Relaxed structures from a DFT study of the reaction N2O* → N2* + O* on Mo(110) precovered with 4.5 N(CH3)2 per nm²

They can include metastable forms and reference structures, such as a clean host or a free molecule. Learned potentials proposed many of the starting structures, and made any amorphous part.

A slab (C10H30Mo64N5), relaxed in rev-vdW-DF2 with the first 32 atoms held:
109
Lattice="10.9074 0 0 -3.6358 10.2836 0 0 0 25" pbc="T T F"
Mo 0 0 6
Mo 2.727 0 6
Mo 5.454 0 6
Mo 8.181 0 6
Mo -0.909 2.571 6
Mo 1.818 2.571 6
Mo 4.545 2.571 6
Mo 7.272 2.571 6
Mo -1.818 5.142 6
Mo 0.909 5.142 6
Mo 3.636 5.142 6
Mo 6.363 5.142 6
Mo -2.727 7.713 6
Mo 0 7.713 6
Mo 2.727 7.713 6
Mo 5.454 7.713 6
Mo 0.909 1.285 8.226
Mo 3.636 1.285 8.226
Mo 6.363 1.285 8.226
Mo 9.089 1.285 8.226
Mo 0 3.856 8.226
Mo 2.727 3.856 8.226
Mo 5.454 3.856 8.226
Mo 8.181 3.856 8.226
Mo -0.909 6.427 8.226
Mo 1.818 6.427 8.226
Mo 4.545 6.427 8.226
Mo 7.272 6.427 8.226
Mo -1.818 8.998 8.226
Mo 0.909 8.998 8.226
Mo 3.636 8.998 8.226
Mo 6.363 8.998 8.226
Mo 8.2 0.007 10.429
Mo 7.253 2.582 10.441
Mo 0.92 5.142 10.444
Mo -0.016 7.71 10.435
Mo -0.913 2.594 10.465
Mo 1.823 2.567 10.467
Mo 4.549 2.572 10.455
Mo 3.652 5.123 10.492
Mo 9.091 5.127 10.459
Mo 6.336 5.152 10.491
Mo 2.749 7.712 10.498
Mo 5.418 7.733 10.463
Mo 8.16 7.73 10.458
Mo -3.618 10.275 10.454
Mo -0.88 10.271 10.475
Mo 1.82 10.272 10.483
Mo 9.084 1.249 12.518
Mo 6.388 1.305 12.537
Mo 1.788 6.432 12.529
Mo 7.24 6.438 12.535
Mo -0.901 6.475 12.522
Mo 0.926 1.296 12.559
Mo 2.69 3.818 12.578
Mo 3.639 1.267 12.687
Mo -0.021 3.784 12.678
Mo 5.496 3.851 12.678
Mo 8.204 3.955 12.68
Mo 3.668 8.893 12.683
Mo -1.849 8.975 12.674
Mo 6.378 9.032 12.68
Mo 0.883 9.079 12.697
Mo 4.54 6.374 12.909
N 4.444 0.18 14.462
H 6.578 0.71 14.517
N -1.342 3.917 14.452
N 4.936 4.817 14.535
N 3.671 7.697 14.52
N -3.18 9.064 14.479
H 1.822 6.523 14.63
H 2.827 4.349 14.714
H 0.446 0.911 14.791
H 9.153 1.848 14.812
H -0.928 6.013 14.754
H 7.91 6.981 14.828
H 6.969 5.186 14.996
C 5.639 0.685 15.143
H 5.507 8.488 15.15
H -1.061 9.764 15.092
C 2.406 7.321 15.164
C 3.782 4.327 15.296
C -1.09 5.072 15.322
H 1.726 8.178 15.315
C -3.373 10.244 15.336
C 9.384 2.78 15.363
C 7.919 7.928 15.391
C 6.039 4.897 15.506
C -0.169 10.215 15.529
H 5.472 1.682 15.591
C 4.551 8.189 15.587
H 10.14 0.01 15.734
H 3.942 3.296 15.662
H -0.176 4.908 15.928
H -2.011 7.989 15.911
H -0.616 2.597 15.974
H 6.21 3.913 15.987
H 8.975 5.256 16.019
H 2.308 10.28 15.959
H 3.187 0.869 16.052
H 8.536 2.966 16.053
H 4.11 9.066 16.1
H 3.582 4.97 16.178
H 2.594 6.86 16.155
H 7.132 7.882 16.167
H -2.685 10.233 16.202
H 5.819 5.627 16.31
H 0.248 9.521 16.29
H 4.724 7.41 16.356
